Computed values

1. BeTe4Zn3 (space group #121): r2SCAN meta-GGA cell length a 6.004 Å, lattice parameter c 11.97 Å